Calculated properties

| formula | space group | theory | result |
|---|---|---|---|
| orthorhombic NiRhB | Fdd2 | r2SCAN meta-GGA | interband contribution to ε2 at 3 eV 13; interband contribution to ε2 at 5 eV 9.0 |
| tetragonal ZrPtCu | I4mm | r2SCAN meta-GGA | interband contribution to ε2 at 3 eV 13; interband contribution to ε2 at 5 eV 13 |
| orthorhombic CaRh2Al3 | Cmcm | r2SCAN meta-GGA | interband contribution to ε2 at 0.5 eV 80; interband contribution to ε2 at 0.75 eV 64; interband contribution to ε2 at 1 eV 36; interband contribution to ε2 at 1.25 eV 19; interband contribution to ε2 at 1.5 eV 13; interband contribution to ε2 at 2 eV 12 |
| orthorhombic SrPdCuZn2 | Imm2 | r2SCAN meta-GGA | interband contribution to ε2 at 0.5 eV 48; interband contribution to ε2 at 0.75 eV 46; interband contribution to ε2 at 1 eV 31; interband contribution to ε2 at 1.25 eV 34; interband contribution to ε2 at 1.5 eV 19; interband contribution to ε2 at 2 eV 11 |
| CaCo2B2 | I4/mmm | r2SCAN meta-GGA | interband contribution to ε2 at 0.5 eV 50; interband contribution to ε2 at 0.75 eV 30; interband contribution to ε2 at 1 eV 26; interband contribution to ε2 at 1.25 eV 20; interband contribution to ε2 at 1.5 eV 15; interband contribution to ε2 at 2 eV 11 |
| tetragonal NdOs4B4 | P42/n | r2SCAN meta-GGA | interband contribution to ε2 at 0.5 eV 15; interband contribution to ε2 at 0.75 eV 16; interband contribution to ε2 at 1 eV 17; interband contribution to ε2 at 1.25 eV 22; interband contribution to ε2 at 1.5 eV 20; interband contribution to ε2 at 2 eV 19 |
| NbRhZn | P-62m | r2SCAN meta-GGA | interband contribution to ε2 at 3 eV 20; interband contribution to ε2 at 5 eV 12 |
| Sc3Mg12Zr | P4/mmm | r2SCAN meta-GGA | interband contribution to ε2 at 3 eV 12; interband contribution to ε2 at 5 eV 5.0 |
| rhombohedral Hf2InP | R-3m | r2SCAN meta-GGA | interband contribution to ε2 at 3 eV 15; interband contribution to ε2 at 5 eV 8.8 |
| Sr3Ag2 | P4/mbm | r2SCAN meta-GGA | interband contribution to ε2 at 3 eV 3.3; interband contribution to ε2 at 5 eV 2.4 |
| tetragonal PtInSi | P4/nmm | r2SCAN meta-GGA | interband contribution to ε2 at 0.5 eV 51; interband contribution to ε2 at 0.75 eV 30; interband contribution to ε2 at 1 eV 24; interband contribution to ε2 at 1.25 eV 18; interband contribution to ε2 at 1.5 eV 11; interband contribution to ε2 at 2 eV 8.9 |
| trigonal HfCrAs2 | P-3m1 | r2SCAN meta-GGA | interband contribution to ε2 at 0.5 eV 47; interband contribution to ε2 at 0.75 eV 31; interband contribution to ε2 at 1 eV 27; interband contribution to ε2 at 1.25 eV 33; interband contribution to ε2 at 1.5 eV 20; interband contribution to ε2 at 2 eV 12 |
| orthorhombic PdAsS | Pca21 | r2SCAN meta-GGA | interband contribution to ε2 at 0.5 eV 47; interband contribution to ε2 at 0.75 eV 27; interband contribution to ε2 at 1 eV 14; interband contribution to ε2 at 1.25 eV 13; interband contribution to ε2 at 1.5 eV 17; interband contribution to ε2 at 2 eV 18 |
| CaYSn6 | P4/mmm | r2SCAN meta-GGA | interband contribution to ε2 at 3 eV 10; interband contribution to ε2 at 5 eV 5.8 |
| trigonal Y3Bi2S | P-3m1 | r2SCAN+rVV10 | interband contribution to ε2 at 0.5 eV 3.1; interband contribution to ε2 at 0.75 eV 21; interband contribution to ε2 at 1 eV 16; interband contribution to ε2 at 1.25 eV 7.9; interband contribution to ε2 at 1.5 eV 6.6; interband contribution to ε2 at 2 eV 11 |
| Ag2Au3 | P4/m | r2SCAN meta-GGA | interband contribution to ε2 at 3 eV 7.6; interband contribution to ε2 at 5 eV 4.4 |
| tetragonal TiW | I4/mmm | r2SCAN meta-GGA | interband contribution to ε2 at 3 eV 17; interband contribution to ε2 at 5 eV 18 |
| Sc2MgIn2 | P4/mbm | r2SCAN meta-GGA | interband contribution to ε2 at 0.5 eV 84; interband contribution to ε2 at 0.75 eV 37; interband contribution to ε2 at 1 eV 22; interband contribution to ε2 at 1.25 eV 28; interband contribution to ε2 at 1.5 eV 22; interband contribution to ε2 at 2 eV 10 |
| Mn6Ni16P7 | Fm-3m | r2SCAN meta-GGA | interband contribution to ε2 at 0.5 eV 72; interband contribution to ε2 at 0.75 eV 60; interband contribution to ε2 at 1 eV 48; interband contribution to ε2 at 1.25 eV 36; interband contribution to ε2 at 1.5 eV 30; interband contribution to ε2 at 2 eV 21 |
| orthorhombic Ti2IrZn5 | Pbam | r2SCAN meta-GGA | interband contribution to ε2 at 0.5 eV 88; interband contribution to ε2 at 0.75 eV 56; interband contribution to ε2 at 1 eV 41; interband contribution to ε2 at 1.25 eV 34; interband contribution to ε2 at 1.5 eV 28; interband contribution to ε2 at 2 eV 18 |
| orthorhombic ZrTaIr2 | Amm2 | r2SCAN meta-GGA | interband contribution to ε2 at 0.5 eV 29; interband contribution to ε2 at 0.75 eV 35; interband contribution to ε2 at 1 eV 33; interband contribution to ε2 at 1.25 eV 28; interband contribution to ε2 at 1.5 eV 25; interband contribution to ε2 at 2 eV 22 |
| hexagonal Nb2Co3Ge | P63/mmc | r2SCAN meta-GGA | interband contribution to ε2 at 0.5 eV 62; interband contribution to ε2 at 0.75 eV 59; interband contribution to ε2 at 1 eV 49; interband contribution to ε2 at 1.25 eV 45; interband contribution to ε2 at 1.5 eV 34; interband contribution to ε2 at 2 eV 24 |
| tetragonal ZnIn2Ga9 | P4/mmm | r2SCAN meta-GGA | interband contribution to ε2 at 3 eV 7.9; interband contribution to ε2 at 5 eV 1.5 |
| Hf2Te3 | P21/m | r2SCAN+rVV10 | interband contribution to ε2 at 0.5 eV 49; interband contribution to ε2 at 0.75 eV 36; interband contribution to ε2 at 1 eV 22; interband contribution to ε2 at 1.25 eV 8.8; interband contribution to ε2 at 1.5 eV 6.6; interband contribution to ε2 at 2 eV 8.9 |